* NaYZnN2 (I4mm), Au substituting for Zn, 1 in 5: DFT-PBE lattice parameter a 3.506 angstrom, c-axis lattice parameter 12.61 angstrom, doped-site bond distance d_avg, averaged over the 2 nearest neighbours 2.036 angstrom, volume change per atom 0.110 %
* Hf2Zr2C3N (C2/m), biaxially strained by +0.8% in the ordered crystal's own (10-10) plane: DFT-PBE lattice parameter a 5.681 angstrom, lattice parameter b 3.320 angstrom, c-axis lattice parameter 10.98 angstrom
* GaAl3Sb4 (R3m): DFT-PBEsol lattice parameter a 4.354 angstrom, c-axis lattice parameter 42.63 angstrom, D_calc 4.540 g/cm3, nearest-neighbor distance averaged over all atoms 2.662 angstrom, shortest interatomic distance 2.650 angstrom
* SiGe3 (P3m1), bismuth substituting for silicon (site 2 of 2), biaxial ε_∥ = -0.75% on (0001), 25% Bi: DFT (LDA) lattice parameter a 3.892 angstrom, c-axis lattice parameter 13.54 angstrom, doped-site bond distance d_avg, averaged over the 4 nearest neighbours 2.758 angstrom, volume change per atom 4.951 %